Calculated properties

trigonal InAlWO6 (P312) by HSE06 hybrid DFT => theoretical band-gap energy 3.71 eV
orthorhombic WOS2 (C222_1) by HSE06 hybrid DFT => theoretical band-gap energy 2.00 eV
orthorhombic KCl·H2O (Pmma) by r²SCAN+rVV10 => theoretical band-gap energy 5.61 eV
cubic LiMgRuGe (F-43m) by r2SCAN meta-GGA => theoretical band-gap energy 0.00 eV
tetragonal Y2Pd2In (P4/mbm) by r2SCAN meta-GGA => theoretical band-gap energy 0.00 eV
orthorhombic HfSnO4 (Cmmm) by HSE06 hybrid DFT => theoretical band-gap energy 4.11 eV
rhombohedral In6TeO12 (R-3) by HSE06 hybrid DFT => theoretical band-gap energy 2.87 eV
orthorhombic Pd4PbBi2P (Imm2) by r2SCAN meta-GGA => theoretical band-gap energy 0.00 eV